## low quartz (silicon(IV) oxide), Sr on the Si site
DD-RSH-CAM results
remark: this charge state isn't settled
r_min(Sr–O), charge state q = +4: 2.38 Å
off-center displacement of Sr (charge state +4): 2.32 Å
r_min(Sr–O), charge state q = +3: 2.16 Å
off-center displacement of Sr (charge state +3): 1.92 Å
r_min(Sr–O), charge state q = +1: 2.22 Å
off-center displacement of Sr (charge state +1): 1.71 Å